Within r²SCAN on HSE06 geometries, the Ti_{Mg}–V_{Mg} complex in rock-salt MgO (charge -2, S = 1, approximately C2v symmetry) is found to have a summed spin population Σρ(Mg) of 0.07 electrons, a summed spin population Σρ(O) of 0.26 electrons and a summed spin population Σρ(Ti) of 1.67 electrons.